Computed values

We ran HSE06-D3(BJ)//r²SCAN+rVV10 on the reaction Si-H* + HfCp(NMe2)3 → Si-NMe2* + HfH(C5H5)(NMe2)2 (HfCp(NMe2)3 = (cyclopentadienyl)tris(dimethylamido)hafnium) on Si(100)-2×1:H, with a single H on every dimer atom (1.18 nm² cell) (remark: r2SCAN+rVV10 missed its lab check on barriers; a lower path may exist) and found that its activation barrier from the adsorbed state is 1.09 eV and its E_TS − E(separated reactants) is 0.28 eV. When the reaction O-H* + SiH4 → O-SiH3* + H2 (first ligand exchange) on amorphous SiO2 with 4.1×10¹⁴ OH/cm² (1.45 nm² cell) is calculated with ωB97M-V//r²SCAN+rVV10 with a CCSD(T) cluster correction (remark: r2SCAN+rVV10 missed its lab check on barriers; one patch of a glass that a learned potential made), the activation energy from the adsorbed state is 1.87 eV, the saddle-point energy relative to the separated reactants is 1.51 eV, the reverse activation energy from the adsorbed products is 2.42 eV and the overall kinetic barrier for reaction and desorption (largest cumulative climb between any state and a later one) is 1.87 eV.